1. monoclinic HfO2 (P21/c), W on Hf's site next to Y on Hf's site, charge 0, spin 1/2, about C1 symmetry, nucleus: Y with 7 O at 2.16 to 2.35 Å, part of the defect, 3.31 Å from the atom with the most spin: DD-PBE0 on HSE06 geometries net spin on the atom (in its Voronoi cell) 0.001 electrons